- thiospinel NiRh2S4: HSE06 average DOS within approximately ±0.4 eV of the Fermi level 0.434 states/eV per atom
- SrRhCoSi2 in I-4m2, (100) surface, 6.0 Å film: HSE06 (remark: doubtful: it includes the strain energy of another functional's geometry) surface energy 1.6 J/m2
- tetragonal Al5CoNiRu3 in P4mm, (110) face, 6.3 Å thin film: LDA calculated band gap 0.0 eV
- Ti4Ir2Co4NiPtAl4 in I-42m: PBEsol formation energy -0.8 eV atom⁻¹
- tetragonal AlHf4P in I422, (100) face, 6.5 Å thin film: MACE-MPA-0 (machine-learned potential) surface energy 2.0 J/m2
- orthorhombic CrMg2N4Sr in Pmn2_1: SevenNet-0 (machine-learned potential) B_0 85 GPa
- orthorhombic BGaMn in Cmmm: r2SCAN volume per atom 11 Å3/atom
- monoclinic Al3AsB2P4 in Cm, (010) face, 3.6 Å thin film: HSE06 ionization energy 6.0 eV
- hexagonal Al3TiZr2 in P6_3/mmc, (10-10) face, 14.0 Å thin film: rev-vdW-DF2 work function Φ 4.0 eV
- rhombohedral Bi2InSe4 in R-3m, freestanding sheet, 2 layers thick: LDA+SOC work function Φ 5.0 eV
- cubic AgCuLaY in F-43m, (110) face, 7.6 Å thin film: HSE06 work function Φ 3.0 eV
- monoclinic BrI5TiZr in Cm: r2SCAN (remark: doubtful: it includes the strain energy of another functional's geometry) formation energy -1.3 eV atom⁻¹
- hexagonal N7Nb4Ta2V in P-6m2: vdW-DF3-opt2 formation energy -1.4 eV atom⁻¹
- monoclinic In2NbS6Ta2 in C2, neutral antisite tantalum on the indium sublattice, periodic cell with 33 atoms: PBEsol average DOS within approximately ±0.4 eV of the Fermi level 0.374 states/eV per atom
- orthorhombic AgAl3Y2Zn4 in C222, magnesium-for-zinc substitution (site 2 of 3), 1-in-12 replacement: HSE06 (remark: doubtful) average DOS within approximately ±0.4 eV of the Fermi level 0.313 states/eV per atom
- In2AlP3 in P3m1: r2SCAN a 4.072 angstrom, unit-cell edge length c 20.00 angstrom
- monoclinic N6TaTi2Zr3 in C2/m, (010) face, 14.0 Å thin film: r2SCAN+SOC average DOS within approximately ±0.2 eV of the Fermi level 0.420 states/eV per atom
- Zr3S5Te in P31m, sheet, 1 layer: LDA ionization energy 6.1 eV
- tetragonal Ba2CuO7Si2 in P-42_1m: PBEsol formation energy -2.6 eV atom⁻¹
- trigonal AlGeP in P3m1, (11-20) face, 9.8 Å thin film: LDA E_vac − E_CBM 4.8 eV
- monoclinic Cd3Hg3SeTe5 in Cm: r2SCAN formation energy -0.4 eV atom⁻¹
- Mo2NbSe6, freestanding sheet: PBEsol work function Φ 5.5 eV
- orthorhombic rubidium pentafluoroantimonate(III) (Rb2SbF5) in Cmcm, (001) face, 10.2 Å thin film: HSE06 ionization energy 6.6 eV
- rhombohedral F3H5Lu8O8 in R3m: PBEsol average high-frequency dielectric constant 4.376, mean long-wavelength refractive index 2.092, extraordinary minus ordinary refractive index -0.034